1. Mg3Ir (P63cm), r2SCAN structure: r²SCAN Sharvin conductance per unit area through the (0001) plane 0.418 ×10¹⁵ S/m², Sharvin conductance per unit area through the (10-10) plane 0.409 ×10¹⁵ S/m², Sharvin conductance per unit area through the (11-20) plane 0.412 ×10¹⁵ S/m², Sharvin conductance per unit area through the (10-11) plane 0.454 ×10¹⁵ S/m²
2. NP-LaPtSn, at the r2SCAN equilibrium geometry, lattice constants ordered b < a < c: LAK Sharvin conductance per unit area through the (001) plane 0.282 ×10¹⁵ S/m², Sharvin conductance per unit area through the (100) plane 0.277 ×10¹⁵ S/m², Sharvin conductance per unit area through the (010) plane 0.481 ×10¹⁵ S/m², Sharvin conductance per unit area through the (110) plane 0.430 ×10¹⁵ S/m², Sharvin conductance per unit area through the (101) plane 0.287 ×10¹⁵ S/m², Sharvin conductance per unit area through the (011) plane 0.447 ×10¹⁵ S/m²